Computed values

underdense amorphous InGaZnO4 of density 5.53 g/cm³, O atom (bonded to 2 Ga and 1 Zn; 3.45 Å from the defect) at interstitial H (charge +1; as a hydroxyl; nearest metals Zn at 2.5 Å, Ga at 2.5 Å, Zn at 2.5 Å, Ga at 2.7 Å and Zn at 3.0 Å)
functional: r2SCAN
remark: not checked against measurements; a learned potential made the glass; without the cell's charged background, about 0.2 eV higher per unit of positive charge; with the core hole its sign may differ
O 1s binding energy shift in the initial-state approximation, relative to the O mean in the pristine film: 0.23 eV
initial-state O 1s core-level binding energy shift relative to the same atom in the defect-free structure: 0.22 eV